Calculated properties

SnZnCaSe4 (Aem2)
functional: DFT-PBEsol
harmonic average of the effective mass of holes over crystal directions: 1.838 m_e